{"formula": "CaIr₂Al₁₀", "sg": "Cmcm", "xc": "r2SCAN", "electric field gradient Vzz at Ca [×10²¹ V/m²]": -0.64, "electric field gradient asymmetry η at the calcium nucleus": 0.79, "magnitude of the Ca quadrupole coupling constant [MHz]": 0.630, "maximum calcium nuclear quadrupole resonance (NQR) frequency [MHz]": 0.126}
{"formula": "K₆FeS₄", "sg": "P6₃mc", "xc": "r2SCAN+rVV10", "electric field gradient Vzz at Fe [×10²¹ V/m²]": 16.8, "electric field gradient asymmetry η at the iron nucleus": 0.03}
{"formula": "spinel Mn₂FeO₄", "sg": "I4₁/amd", "xc": "r2SCAN+U", "electric field gradient Vzz at Mn [×10²¹ V/m²]": -1.47, "electric field gradient asymmetry η at the manganese nucleus": 0.61, "magnitude of the Mn quadrupole coupling constant [MHz]": 11.7, "maximum manganese nuclear quadrupole resonance (NQR) frequency [MHz]": 3.30, "electric field gradient Vzz at Fe [×10²¹ V/m²]": 16.4, "electric field gradient asymmetry η at the iron nucleus": 0.00}
{"formula": "Ag₃RhCl₆", "sg": "P2₁/c", "xc": "r2SCAN", "electric field gradient Vzz at Rh [×10²¹ V/m²]": -0.31, "electric field gradient asymmetry η at the rhodium nucleus": 0.62}
{"formula": "BaTl4", "sg": "C2/m", "xc": "r2SCAN", "electric field gradient Vzz at Ba [×10²¹ V/m²]": 1.19, "electric field gradient asymmetry η at the barium nucleus": 0.91, "magnitude of the Ba quadrupole coupling constant [MHz]": 6.81, "maximum barium nuclear quadrupole resonance (NQR) frequency [MHz]": 3.84}
{"formula": "CsHoMnCl₆", "sg": "P312", "xc": "r2SCAN+U+rVV10", "electric field gradient Vzz at Cs [×10²¹ V/m²]": -5.44, "electric field gradient asymmetry η at the cesium nucleus": 0.00, "magnitude of the Cs quadrupole coupling constant [MHz]": 0.451, "maximum cesium nuclear quadrupole resonance (NQR) frequency [MHz]": 0.097, "electric field gradient Vzz at Mn [×10²¹ V/m²]": -0.34, "electric field gradient asymmetry η at the manganese nucleus": 0.00}
{"formula": "C₇H₁₂ClO₆P", "sg": "P1̄", "xc": "r2SCAN+rVV10", "electric field gradient Vzz at P [×10²¹ V/m²]": 2.34, "electric field gradient asymmetry η at the phosphorus nucleus": 0.90, "electric field gradient Vzz at Cl [×10²¹ V/m²]": 36.5, "electric field gradient asymmetry η at the chlorine nucleus": 0.06, "magnitude of the Cl quadrupole coupling constant [MHz]": 72.2, "maximum chlorine nuclear quadrupole resonance (NQR) frequency [MHz]": 36.1}
{"formula": "C15H17Cl2NO", "sg": "Cc", "xc": "r2SCAN+rVV10", "electric field gradient Vzz at O [×10²¹ V/m²]": -18.6, "electric field gradient asymmetry η at the oxygen nucleus": 0.87, "magnitude of the O quadrupole coupling constant [MHz]": 11.5, "maximum oxygen nuclear quadrupole resonance (NQR) frequency [MHz]": 3.12, "electric field gradient Vzz at N [×10²¹ V/m²]": -12.0, "electric field gradient asymmetry η at the nitrogen nucleus": 0.11}
{"formula": "Sr₄PdBi₂Sb₂", "sg": "C2/m", "xc": "r2SCAN+rVV10", "electric field gradient Vzz at Sr [×10²¹ V/m²]": 4.76, "electric field gradient asymmetry η at the strontium nucleus": 0.72, "magnitude of the Sr quadrupole coupling constant [MHz]": 35.1, "maximum strontium nuclear quadrupole resonance (NQR) frequency [MHz]": 5.60, "electric field gradient Vzz at Pd [×10²¹ V/m²]": -20.6, "electric field gradient asymmetry η at the palladium nucleus": 0.29}
{"formula": "Fr3AuCl2", "sg": "Immm", "xc": "r2SCAN+rVV10", "electric field gradient Vzz at Cl [×10²¹ V/m²]": -0.084, "electric field gradient asymmetry η at the chlorine nucleus": 0.91, "magnitude of the Cl quadrupole coupling constant [MHz]": 0.166, "maximum chlorine nuclear quadrupole resonance (NQR) frequency [MHz]": 0.094}
{"formula": "TlCaZrF7", "sg": "Cmcm", "xc": "r2SCAN", "electric field gradient Vzz at Zr [×10²¹ V/m²]": -2.59, "electric field gradient asymmetry η at the zirconium nucleus": 0.15, "magnitude of the Zr quadrupole coupling constant [MHz]": 11.0, "maximum zirconium nuclear quadrupole resonance (NQR) frequency [MHz]": 3.29}
{"formula": "CsBaTaSe₄", "sg": "P2₁/m", "xc": "r2SCAN+rVV10", "electric field gradient Vzz at Cs [×10²¹ V/m²]": 3.23, "electric field gradient asymmetry η at the cesium nucleus": 0.23, "magnitude of the Cs quadrupole coupling constant [MHz]": 0.268, "maximum cesium nuclear quadrupole resonance (NQR) frequency [MHz]": 0.057, "electric field gradient Vzz at Ba [×10²¹ V/m²]": -6.46, "electric field gradient asymmetry η at the barium nucleus": 0.89}